Simulation summary

compound & symmetry & system & functional & remark & result \\
\hline
the aqueous equilibrium [SbF2(OH)2]⁻ + H2O ⇌ [SbF2(OH)3]²⁻ + H⁺ & - & - & ωB97M-V/C-PCM//B3LYP-D4 with no outer waters and a literature proton hydration energy & the same calculation in ωB97M-V/SMD missed its lab check & pKa (25 °C) 23.2 \\
CH3(ads) → CH2(ads) + H(ads) on Mo(110) (CH3 precoverage 5.3 nm⁻²) & - & supercell area of 1.12 nm² & optB88-vdW//rev-vdW-DF2 & the same calculation in rev-vdW-DF2 missed its lab check on clean surfaces' barriers & intrinsic activation energy of the surface step, from the adsorbed reactant 0.57 eV; ΔETS relative to the clean surface (gas-phase reference for both) 0.50 eV \\
trisilicon tetranitride & - & Si recoil, β-Si3N4 lattice, 182 atoms, T = 0 K, one run, 35.7 eV primary knock-on atom with 4 bonds to N, launched about 3° off [10-10] at 51° to the vector to a bonded neighbour, aimed to miss the Si atom 2.8 Å ahead by 1.1 Å & HSE06 on r²SCAN geometries & not checked against measurements & stored defect energy after relaxation 13.79 eV \\
bilayer of WSSe (S-W-Se from the bottom) on WSSe (Se-W-S from the bottom) in AbA CbC stacking & - & stacking sequence read from the bottom up, capital letters denote anions & optB86b-vdW & not checked against measurements; sensitive to the choice of valence shells & relative energy with respect to AbA BaB stacking 11.68 meV per unit cell; d_int (distance between the layers' facing atomic planes) 3.081 Å \\
an adlayer of Me-amd on Al/Rh-terminated RhAl(110) & - & 1.77 nm² cell, Me-amd: N,N'-dimethylacetamidinate & r²SCAN+rVV10//rev-vdW-DF2 & not checked against measurements; a forced packing, past saturation & average formation energy per adsorbate at a coverage of 4.5 nm⁻², relative to gas-phase CH4, NH3 and H2 4.71 eV \\
W2N (fcc metal with ordered N in half of its octahedral holes)(001) / fcc Cu(111) junction & - & written bottom/top, 3:10 surface unit cells matched, mismatch strain up to 1.1%, each crystal twisted by 14° from the previous one (close-packed rows) & r²SCAN & an idealized interface & area-normalized net Bader charge of the bottom W2N slab 1.1 e/nm²; top Cu net Bader charge per unit interface area -1.1 e/nm² \\
isolated neutral Na–Cl atom pair & - & lowest-lying state found, measured from the free-atom dissociation limit & scalar-relativistic MP2 & not checked against measurements & pair potential V(r) at r = 0.4 Å 907.2 eV; pair potential V(r) at r = 0.45 Å 694.9 eV; pair potential V(r) at r = 0.5 Å 522.7 eV; pair potential V(r) at r = 0.6 Å 291.7 eV; pair potential V(r) at r = 0.7 Å 170.3 eV; pair potential V(r) at r = 0.8 Å 105.0 eV \\
nickel monoaluminide & Pm-3m, no. 221 & unsupported (100) film with a thickness of 1.29 nm, made, conduction along [011] at 300 K, ordered array of 6.1 fluorine adatoms per nm² on the upper face of 9 atomic layers ending in aluminum on both sides & PBEsol on rescaled r²SCAN geometries & not checked against measurements & width-normalized ballistic conductance 16.2 G₀/nm; ballistic conductance per unit cross-sectional area 0.974 ×10¹⁵ S/m²; ballistic conductance per unit area relative to bulk 0.944; σ/σ_bulk (same constant τ) 0.853; ballistic conductance relative to the clean film along the same crystal direction 1.00 \\
the gas-phase dissociative ionization e⁻ + ZrMeF → ZrMe + F⁺ + 2 e⁻ & - & - & r²SCAN-D4//ωB97X-D3(BJ) & not checked against measurements; a ground state's spin is unsure & Eth (thermochemical, 0 K) 24.34 eV \\
bare Ru(0001) surface & - & reaction Ru(dmbd)(CO)3 → C9H9O3Ru* + H* (by C-H scission; Ru(dmbd)(CO)3 = tricarbonyl(2,3-dimethylbutadiene)ruthenium), surface cell area 1.01 nm² & optB88-vdW//r²SCAN+rVV10 & not checked against measurements; other bonds change too & adsorbed-product state energy with respect to the isolated reactants (with annealing of the surface) -3.78 eV \\
bare amorphous InGaZnO4 & - & C atom (bonded to 2 H, O and C; C-O 1.46 Å, C-C 1.51 Å) of intact adsorbed Si(OEt)4, coverage 0.86 per nm² & r²SCAN ΔSCF on r²SCAN+rVV10 geometries & its lab check passed, but had no case like this; one small patch, and a learned potential made the glass; at best metastable, as a reacted form is lower & BE(C 1s) relative to E_vac of the surface prior to adsorption (single-line experimental calibration) 292.39 eV \\
wurtzite zinc monoxide & P6_3mc, no. 186 & hafnium-for-zinc substitution, defect charge of +2 & r²SCAN & - & d(Hf–O) for the 3 closest O atoms 1.96 Å; Hf–O stretching force constant for the 3 nearest O neighbors 17.9 eV/Å²; 4th shortest Hf–O interatomic distance 1.97 Å; Hf–O stretching force constant for the 4th nearest O atom 16.7 eV/Å² \\
gaseous NbFCl & - & name: chlorofluoroniobium & B2GP-PLYP-D3(BJ)//ωB97X-D3(BJ) & not checked against measurements & VIE 8.22 eV; adiabatic IP 8.08 eV; electron affinity at the fixed neutral geometry 1.05 eV \\
10-cation-layer brookite TiO2(001) slab in vacuum & - & pristine surface, indexed using lattice parameters 9.2, 5.4 and 5.1 Å & one-shot HSE06 on r²SCAN+rVV10 orbitals and geometries & not checked against measurements & surface energy per unit area (mean of both faces) 0.94 J/m² \\
amorphous HfO2 with 6.7×10¹⁴ OH/cm² & - & reaction O-H* + HfCl4 → O-HfCl3* + HCl at a full inhibitor layer of butylphosphonic acid (bound by BuPO3H2 + OH* → PC4H10O3* + H2O; 3.3 per nm²), less one molecule per cell,, surface cell area 1.19 nm² & HSE06-D3(BJ)//r²SCAN+rVV10 & not checked against measurements; one patch of a glass that a learned potential made & ΔEr for non-interacting reactants going to non-interacting products -1.43 eV \\
(Al, Ta):ZrO2, antipolar orthorhombic Pbca, Al/(all cations) = 12.5%, Ta/(all cations) = 12.5% & - & zero stress, one Zr24Al4Ta4O64 special quasirandom structure (SQS) & r²SCAN+rVV10 & not checked against measurements & smallest of the three pseudocubic lattice parameters 4.960 Å; middle pseudocubic lattice parameter 5.034 Å; largest pseudocubic lattice parameter 5.193 Å \\